First-principles data

PBE+D3(BJ) gives InSb3Se3Te3 in Cm an avg. NN distance at the In site (6 neighbors) of 2.919 Å.